{"formula": "Ge(100)-(2×1):H with one H bonded to each Ge of every dimer", "case": "band of the Ge-H stretch of GeH bonded to three Ge (5 modes per cell) at the reacting site before the step Ge-H* + Hf(NEtMe)4 → Ge-Hf(NEtMe)3* + HNEtMe, simulation cell of 1.3 nm²", "xc": "PBEsol", "remark": "not checked against measurements; rough, from few k-points", "IR intensity per cell summed over both in-plane directions [km/mol]": 180}
{"formula": "PtF2 adsorbed on Si-terminated PtSi(011) (axes b < a < c)", "xc": "detailed balance with unit sticking on rev-vdW-DF2", "remark": "this method missed its lab check on binding energies; some starts fell apart, so it may be short-lived", "log10(k_d/s⁻¹) for desorption at 200 °C": -20.6, "log10(k_d/s⁻¹) for desorption at 300 °C": -14.3, "log10(k_d/s⁻¹) for desorption at 400 °C": -10.0}
{"formula": "3C-SiC (F-43m) with N on 6.25% of the C sites (3.0×10²¹ cm⁻³)", "case": "periodic array of neutral dopants, at the undoped r2SCAN lattice, no spin-orbit coupling", "xc": "LAK on r2SCAN geometries", "remark": "not checked against measurements; the Fermi level is uncertain", "electron Fermi energy referenced to the conduction band edge [eV]": 0.928}
{"formula": "reaction Ni(iPr-amd)* + H* → Ni* + HiPr-amd* on Si-terminated NiSi2(111)", "case": "HiPr-amd: N,N'-diisopropylacetamidine, iPr-amd: N,N'-diisopropylacetamidinate", "xc": "harmonic transition-state theory on optB88-vdW//rev-vdW-DF2", "remark": "the same calculation in rev-vdW-DF2 missed its lab check on barriers; a much lower path may exist", "log10(k_f/s⁻¹) at 200 °C, per site at unit coverages": -4.1, "log10(k_f/s⁻¹) at 300 °C, per site at unit coverages": -1.1, "log10(k_f/s⁻¹) at 400 °C, per site at unit coverages": 1.0, "log10 of the site-normalized backward rate constant in s⁻¹ at unit coverages, 300 °C": 6.1}
{"formula": "a-InGaZnO₄", "case": "Ga atom (bonded to 4 O; 3.74 Å from the defect) at an O vacancy (charge 0; the missing O was bonded to 2 In, 1 Ga and 1 Zn; nearest metals Ga at 1.4 Å, In at 2.0 Å, Zn at 2.5 Å, In at 2.7 Å and Zn at 3.2 Å)", "xc": "LAK on r2SCAN geometries", "remark": "such values missed their lab check; a learned potential made the glass", "⁷¹Ga quadrupolar coupling constant C_Q [MHz]": 20.6}
{"formula": "Si", "case": "(N_{Si}–Sn_{Si}) defect complex, charge 0, spin 1/2, about C3v symmetry, nucleus: Si with 4 Si at 2.35 to 2.37 Å, 7.63 Å from the atom with the most spin, mean of 3 alike", "xc": "HSE06", "remark": "rough, as it's sensitive to the k-mesh; the isotropic part lacks core polarization", "A_iso(²⁹Si) [MHz]": -8.96, "anisotropic ²⁹Si hyperfine constant b (A∥ = a + 2b) [MHz]": -0.42}
{"formula": "the Σ39 (752)[-111] symmetric tilt grain boundary in CsCl-type RuAl", "xc": "PBEsol", "remark": "not checked against measurements", "grain boundary energy [J/m^2]": 1.660}
{"formula": "reaction MoH2Cp2* → MoH2(Cp)* + (Cp)* on Mo(110) precovered with 11.4 O per nm²", "case": "A = 1.75 nm²", "xc": "r2SCAN+rVV10//rev-vdW-DF2", "remark": "the same calculation in rev-vdW-DF2 missed its lab check on clean surfaces' barriers; the layer has a lower arrangement that the search missed; the barrier may be far too high, as the path may not begin at the reactant's lowest pose; the clean surface was searched harder than the layer; it binds differently on the clean surface", "transition-state energy relative to that on the clean surface, both referenced to the gas phase [eV]": 4.38}
{"formula": "amorphous Al₂O₃ on an amorphous InGaZnO₄ substrate", "case": "Zn atom (bonded to 4 O at 1.90 to 2.12 Å; 3.5 Å into the amorphous InGaZnO4 from the interface) in a stack", "xc": "HSE06 ΔSCF", "remark": "atoms' shifts narrowly missed their lab check; one small model of the interface", "Zn 2p CLS vs. mean BE inside a-InGaZnO₄ [eV]": -0.32}
{"formula": "acid dissociation [Ti(C₄H₄O₆)(OH)₂(H₂O)₂] ⇌ [Ti(C₄H₃O₆)(OH)₂(H₂O)]⁻ + H₂O + H⁺ in aqueous solution", "case": "ligand, in any protonation state: L-tartrate", "xc": "r2SCAN-D4/SMD//B3LYP-D4 with no outer waters and a literature proton hydration energy", "remark": "the same calculation in ωB97M-V/SMD missed its lab check; the method's mean absolute error on like measurements is 4.0 log units", "ionisation constant pKa at 25 °C": 0.6}
{"formula": "β-Si₃N₄", "case": "C_{Si} center, charge -2, atom: C with 3 N at 1.51 to 1.53 Å and 1 Si at 1.94 Å, part of the defect", "xc": "HSE06 ΔSCF on r2SCAN geometries", "remark": "such values missed their lab check", "C 1s binding energy minus that of carbon substituting for silicon in charge state 0 [eV]": -4.63}
{"formula": "cubic NiP2", "sg": "Pa-3", "xc": "optB88-vdW//rev-vdW-DF2", "remark": "not checked against measurements", "Δ_fH at T = 298 K, harmonic, referenced to Ni(s) + black P [eV per atom]": -0.386}
{"formula": "gaseous NiCp2", "case": "name: bis(cyclopentadienyl)nickel", "xc": "PBE0-D3(BJ)//ωB97X-D3(BJ)", "remark": "a structure keeps a stray imaginary mode", "adiabatic ionization energy (AIE) [eV]": 6.47}
{"formula": "bare CoSi2(111), ending in a Si-Co-Si trilayer", "case": "surface Si atom (bonded to 3 Co and 3 Si, and to F of the adsorbate; 0.2 Å below the adsorbate-free surface's top heavy atom; one of 3 alike) beside reacted ClF3 (split into Cl (on Si) and 3 × F (on Si)), coverage 0.91 per nm²", "xc": "RPBE ΔSCF on r2SCAN+rVV10 geometries", "remark": "its lab check passed, but had no case like this; other products may be lower", "silicon 2p3/2 electron binding energy below the Fermi level after calibration against a single experimental peak [eV]": 100.27, "Si 2p3/2 chemical shift referenced to the substrate's own Si 2p3/2 line [eV]": 0.78}
{"formula": "amorphous InGaZnO_x (In/Ga/Zn molar ratio 1/1/2)", "case": "O atom (bonded to 3 In and 1 Zn; 3.81 Å from the defect) at an O vacancy (charge 0; the missing O was bonded to 1 In, 1 Ga and 1 Zn; nearest metals Ga at 1.4 Å, In at 1.8 Å, Zn at 2.4 Å, Zn at 3.2 Å and Zn at 3.3 Å)", "xc": "LAK on r2SCAN geometries", "remark": "such values missed their lab check; a learned potential made the glass", "C_Q(¹⁷O) [MHz]": 2.67}
{"formula": "gas-phase reaction MoO2Br2 + Si(OOH)(OSiH3)3 → MoO(OOSi(OSiH3)3)(OH)Br2", "case": "second reactant: a molecular model of a hydroperoxide; surface modeled: silica", "xc": "transition-state theory with Eckart tunneling on PW6B95-D3(BJ)//ωB97X-D3(BJ)", "remark": "not checked against measurements; another of the model's groups binds in the highest saddle, which may lie too low", "log10 of the bimolecular rate constant in cm³/(molecule·s) at 100 °C (high-pressure limit)": -24.0, "log10 of the bimolecular rate constant in cm³/(molecule·s) at 200 °C (high-pressure limit)": -22.7, "log10 of the bimolecular rate constant in cm³/(molecule·s) at 300 °C (high-pressure limit)": -21.7, "log10 of the bimolecular rate constant in cm³/(molecule·s) at 400 °C (high-pressure limit)": -21.1}
{"formula": "amorphous In-Ga-Zn oxide (In:Ga:Zn = 1:3:2)", "case": "Ga atom (bonded to 4 O; 2.74 Å from the defect) at interstitial H (charge -1; as a hydroxyl; nearest metals Ga at 2.4 Å, Zn at 2.5 Å, Zn at 2.5 Å, Zn at 2.7 Å and Ga at 2.7 Å)", "xc": "LAK on r2SCAN geometries", "remark": "such values missed their lab check; a learned potential made the glass; metals trap two of the electrons, and in HSE06 such forms are almost never as stable as charge +1; includes a lasting rearrangement of the glass; the sign means little, as η is near 1", "⁷¹Ga quadrupolar coupling constant C_Q [MHz]": -10.7}
{"formula": "the gas-phase dissociation RuF3Cl → RuF2Cl + F", "xc": "CCSD(T)//ωB97X-D3(BJ)", "remark": "not checked against measurements; some of this molecule's thresholds have a large triples correction; a ground state's spin is unsure", "bond dissociation energy D_0 [eV]": 3.17}
{"formula": "an isolated pair of neutral Ar and I atoms", "case": "lowest electronic state found, relative to the separate atoms", "xc": "scalar-relativistic MP2", "remark": "not checked against measurements", "pair interaction energy at an interatomic distance of 0.9 Å [eV]": 260.4, "pair interaction energy at an interatomic distance of 1 Å [eV]": 179.6, "pair interaction energy at an interatomic distance of 1.1 Å [eV]": 125.3, "pair interaction energy at an interatomic distance of 1.2 Å [eV]": 86.89, "pair interaction energy at an interatomic distance of 1.3 Å [eV]": 59.79, "pair interaction energy at an interatomic distance of 1.4 Å [eV]": 41.35}
{"formula": "B1 MgO with 4 substitutional Be on the Mg sublattice per 16-formula-unit supercell", "case": "one quasi-random cell, (001) film at +2% biaxial strain, space group P1, pseudocubic axes a ≤ b, single domain at 0 K and fixed strain", "xc": "PBEsol", "remark": "not checked against measurements; r2SCAN+rVV10 misses the rise in permittivity seen in real (Be,Mg)O films", "out-of-plane differential permittivity averaged over fields from −1 to +1 MV/cm": 9.24, "electric-field-induced polarisation normal to the film plane at 1 MV/cm [μC cm⁻²]": 0.73, "stored energy density at an out-of-plane field of 1 MV/cm [J/cm³]": 0.36}
{"formula": "the reaction Al(CH3)(Cp)* → Al(Cp)* + CH3* on Al/Ir-terminated IrAl(110)", "xc": "harmonic transition-state theory on rev-vdW-DF2", "remark": "this method missed its lab check on barriers", "log10 k_fwd (s⁻¹) at 200 °C": -3.3, "log10 k_fwd (s⁻¹) at 300 °C": -0.5, "log10 k_fwd (s⁻¹) at 400 °C": 1.5, "log10 of the site-normalized backward rate constant in s⁻¹ at unit coverages, 300 °C": 2.1}
{"formula": "gaseous HfCl2(NH3)⁺", "case": "doublet, cation of: amminedichlorohafnium", "xc": "ωB97X-D3(BJ)", "zero-point energy E_ZP [eV]": 1.105, "lowest harmonic vibrational frequency [cm-1]": 35, "harmonic wavenumber of the highest-frequency mode [cm-1]": 3518}
{"formula": "polar orthorhombic (Pca21) ZrO2 with Y on 12.5% of the cation sites and compensating vacancies on 3.12% of the O sites, with the dopants filling adjacent cation planes in turn, normal to the polar phase's a axis", "case": "stress-free, Zr28Y4O62 cell", "xc": "r2SCAN", "remark": "the polar phase is strongly distorted", "direction-averaged clamped-strain static permittivity": 31.6, "one third of the trace of the optical dielectric tensor": 4.86, "ε_11^S (static, a = long axis)": 23.2, "strain-clamped static dielectric constant ε_bb": 33.9, "static dielectric tensor component ε_33 at fixed strain, with 3 along the polar axis c": 37.7}
{"formula": "the aqueous cleavage of the Ga-O bond of Ga(OH)2(H2O)-OGa(OH)2(H2O) (a cluster model of Ga2O3) by H2SO4", "case": "3 further explicit waters, etchant at 1 mol/L, its parts already together, a path on which the metal first binds the new group", "xc": "ωB97M-V/SMD//B3LYP-D4", "remark": "this method missed its lab check; includes the metal's uptake of water; the metal may hold too few waters; forms with a further bridge, which can be much lower, were left out", "electronic complexation energy (reactant complex minus separated reactants) [kJ mol⁻¹]": -137.9, "ΔE‡_el (separated reactants → TS1, Ga-O bond formation) [kJ mol⁻¹]": -117.8, "ΔE_el of the intermediate vs. separated reactants (scissile bond intact, new non-aqua ligand on the metal) [kJ mol⁻¹]": -160.5, "electronic energy of TS2 (Ga-O bond cleavage) relative to the separated reactants [kJ mol⁻¹]": -108.4, "electronic energy change from the isolated reactants to the product complex [kJ mol⁻¹]": -135.1}